r²SCAN+rVV10 gives the reaction [C3H8N]* + HfCl4 → Cl* + [C3H8N]HfCl3* at a full inhibitor layer of trimethylamine (bound by NMe3 → C3H8N* + ½ H2; 3.2 per nm²) on pristine Ru(0001) (1.57 nm² cell) a Bader charge of the reacting Ru atom at the transition state of 0.01 e, a Bader charge of the reacting N atom at the transition state of -1.12 e, a Bader charge of the reacting Hf atom at the transition state of 2.13 e and a Bader charge of the reacting Cl atom at the transition state of -0.60 e.